Simulation summary

| Compound | Symmetry | Theory | Result |
|---|---|---|---|
| Ca3Mg2Sn4 intermetallic | No. 12 | r2SCAN | C11 58.4 GPa; C12 33.5 GPa; C13 20.5 GPa; C22 85.7 GPa; C23 17.4 GPa; C33 93.1 GPa |
| RbCeTiS4 | P21/m | r²SCAN+rVV10 shifted to the HSE06 gap | threshold energy for direct absorption of 1 per micrometer 3.13 eV; theoretical optical absorption onset relative to Eg 0.01 eV; threshold energy for direct absorption of 10 per micrometer 4.86 eV; direct-transition absorption coefficient α(589 nm) 0.00 per μm; ideal solar cell efficiency for a 0.5 μm thick absorber with direct absorption only 2.1 % |
| barium vanadium sulfide BaVS3 | No. 9 | HSE06 | theoretical min. direct gap 2.10 eV |
| Sr3Rh3Ga8 intermetallic | No. 71 | r2SCAN | plasma frequency ωp 3.04 eV; rms Fermi velocity ⟨v_F²⟩^(1/2) 3.63 ×10⁵ m/s; ρ0λ product 21.7 ×10⁻¹⁶ Ω m²; minimum plasma energy ħω_p 2.68 eV; ωp,max 3.49 eV; resistivity–mean free path product along the best axis 15.6 ×10⁻¹⁶ Ω m² |
| Sc2Ti2Ge2N | I4/mmm | r2SCAN | heat of formation -1.2 eV atom⁻¹ |
| neptunium vanadium chloride Np2VCl8 | No. 12 | r²SCAN+U+rVV10 | m*h,b 3.0 m₀; effective mass of holes normal to the (100) plane 44 m₀ |
| ZnInGa5 | P4/mmm | r2SCAN | absolute value of the nuclear quadrupole coupling constant of indium 63.3 MHz; position of the highest-frequency peak in the indium NQR spectrum 10.5 MHz |
| Y8NiAg2 intermetallic | No. 12 | r2SCAN | bulk modulus B 53 GPa |
| La2Pt3AuAs4 | P-4m2 | r2SCAN | optical reflectivity R at 450 nm 48 %; optical reflectivity R at 550 nm 47 %; optical reflectivity R at 633 nm 43 %; optical reflectivity R at 650 nm 43 % |
| cesium manganese oxide Cs3MnO3 | No. 2 | r²SCAN+U | per-atom electron population of the occupied Cs(5p) states 5.9; occupied Cs 5p band center relative to the valence band maximum -8.85 eV; per-atom electron population of the occupied Mn(3d) states 5.0; occupied Mn 3d band center relative to the valence band maximum -3.08 eV; per-atom electron population of the occupied O(2p) states 5.2; occupied O 2p band center relative to the valence band maximum -2.10 eV |
| sodium terbium yttrium selenide Na4Tb3YSe8 | No. 166 | r²SCAN+rVV10 | energy separation ΔE to the next valence band 0.00 eV |
| Mg2ZrRh intermetallic | No. 139 | r2SCAN | per-atom electron population of the occupied Zr(4d) states 3.3; zirconium 4d band centre (filled states only, Fermi level at zero) -2.10 eV; per-atom electron population of the occupied Rh(4d) states 8.4; rhodium 4d band centre (filled states only, Fermi level at zero) -2.98 eV |